Calculated properties

Task: estimate the SevenNet-l3i5 (machine-learned potential) result for Ta<sub>2</sub>Br in C2/m.
Answer: lowest optical phonon at the zone centre (negative if imaginary) 41.78 cm⁻¹

Q: What does PET-OMat-S (machine-learned potential) give for GeSiO4 in Cmmm (-1% uniaxial strain along [001])?
A: The energy relative to the unstrained cell is 1.298 meV/atom and the uniaxial stress, positive in tension is -4.777 GPa.

Task: estimate the GGA-PBE result for Sc4InN5 in C2/m.
Answer: bulk modulus 190 GPa

Task: estimate the GGA-PBE result for Pb<sub>2</sub>SnS<sub>2</sub>Se in P3m1.
Answer: computed smallest direct gap 0.172 eV

Task: estimate the GLLB-SC result for Ge<sub>2</sub>SiN<sub>4</sub> in Cc ((100) plane strained biaxially by +3%) (remark: doubtful).
Answer: hole mass (harmonic mean over directions) 1.575 m_e

Task: estimate the HSE06@PBE result for YInN<sub>2</sub> in P4/nmm ((001) plane strained biaxially by +1.5%).
Answer: computed band gap 1.71 eV

Task: estimate the LDA result for Ge<sub>2</sub>Ga<sub>2</sub>S<sub>5</sub> in P-3m1.
Answer: energy of formation -0.54 eV/atom

Q: What does LDA give for SnPtS<sub>4</sub> in P2/m ((001) plane strained biaxially by -2%)?
A: The computed band gap is 0.47 eV.